Calculated properties

When EtCOOH adsorbed on amorphous SiO2 with 4.1 Si-CH3 per nm² (coverage 0.69 per nm², intact) is calculated with r2SCAN+rVV10 (remark: one small patch, and a learned potential made the glass; at best metastable, as a reacted form is lower in r2SCAN+rVV10), the shortest hydrogen bond (O-H···O), adsorbate H to acceptor is 2.06 Å and the largest change in C-O bond length on adsorption is -0.011 Å.
When a surface Al atom (bonded to 4 O, and to Cl of the adsorbate; 1.0 Å below the adsorbate-free surface's top heavy atom) beside reacted AlMe2Cl (split into C2H6Al (on Al and O) and Cl (on Al)) on pristine surface of amorphous Al₂O₃ (coverage 0.90 per nm²) is calculated with r2SCAN ΔSCF on r2SCAN+rVV10 geometries (remark: its lab check passed, but had no case like this; one small patch, and a learned potential made the glass; other products may be lower), the ΔBE(Al 2p3/2) vs. the substrate peak is 0.38 eV, the Al 2p3/2 BE shift from the substrate line (initial-state part only) is 0.37 eV and the final-state component of the Al 2p3/2 CLS (referenced to the substrate line) is 0.01 eV.